## VCr3W2 (space group Amm2)
r2SCAN meta-GGA results
mean interatomic distance between chromium and its 8 nearest neighbouring atoms: 2.565 angstrom